crystal, case, functional, remark, theoretical doping-induced change in the separation of the host-like conduction and valence band edges [eV]
anatase TiO2 (I41/amd) with F on 0.781% of the O sites (4.6×10²⁰ cm⁻³), "periodic array of neutral dopants, at the undoped r2SCAN lattice, no spin-orbit coupling", DFT-r2SCAN, the same calculation in HSE06 missed its lab check, 0.039